Within r2SCAN on HSE06 geometries, the Ti interstitial (Ti(i)) in GaN (charge +2, spin 1, about C3v symmetry, nucleus: Ga with 4 N at 1.82 to 2.12 Å and 1 Ti at 2.34 Å, 2.34 Å from the atom with the most spin, mean of 3 alike) is found to have a CQ(⁶⁹Ga) of -63.7 MHz and a N↑ − N↓ in the atom's Voronoi cell of 0.042 electrons.